{"formula": "Be17Nb2", "sg": "R-3m, #166", "case": "(10-11) surface, a half-occupied layer of Be termination above Be and 4 Be and, on the other side, a half-occupied layer of Be termination above 2 Be", "xc": "r2SCAN", "average surface energy [J/m²]": 2.70, "mean direction-averaged surface stress (tensile positive) [N/m]": 1.8}
{"formula": "defect chalcopyrite CdGa2Te4", "sg": "I-4", "case": "(001) surface, ending in half a plane of Ga over 2 Te", "xc": "r²SCAN+rVV10", "average surface energy [J/m²]": 0.63, "energy of occupied surface states above the valence band maximum [eV]": 0.22, "unoccupied surface-state position below the conduction band edge [eV]": 0.56, "mean direction-averaged surface stress (tensile positive) [N/m]": 0.8}
{"formula": "LaMgNi4", "sg": "F-43m", "case": "(111) surface, ending in half a plane of Mg over Ni and, on the other side, ending in half a plane of Mg over 3 Ni", "xc": "r2SCAN", "average surface energy [J/m²]": 1.50, "mean direction-averaged surface stress (tensile positive) [N/m]": 1.4}
{"formula": "Al13Fe3", "sg": "R3c, #161", "case": "(11-20) surface, 2 Al termination above Fe and, on the other side, 4 Al termination above 2 Al", "xc": "r2SCAN", "average surface energy [J/m²]": 1.62, "mean direction-averaged surface stress (tensile positive) [N/m]": 2.7}
{"formula": "La3NiPd", "sg": "C2/m, #12", "case": "(001) surface, Ni termination above La and, on the other side, La termination above La and Pd", "xc": "r2SCAN", "average surface energy [J/m²]": 0.79, "mean direction-averaged surface stress (tensile positive) [N/m]": 0.7}
{"formula": "Ba2BiInS5", "sg": "Cmc21, #36", "case": "(021) surface, a half-occupied layer of S termination above S", "xc": "r²SCAN+rVV10", "average surface energy [J/m²]": 0.68, "mean direction-averaged surface stress (tensile positive) [N/m]": 0.5}
{"formula": "Ge4Ir", "sg": "P3121, #152", "case": "(10-11) surface, a half-occupied layer of Ge termination above Ge", "xc": "r2SCAN", "average surface energy [J/m²]": 0.97, "mean direction-averaged surface stress (tensile positive) [N/m]": 1.6}
{"formula": "Ag2CuSe4Sn", "sg": "I-4, #82", "case": "(001) surface, a half-occupied layer of AgCu termination above 2 Se", "xc": "r²SCAN+rVV10", "average surface energy [J/m²]": 0.59, "mean direction-averaged surface stress (tensile positive) [N/m]": 0.0}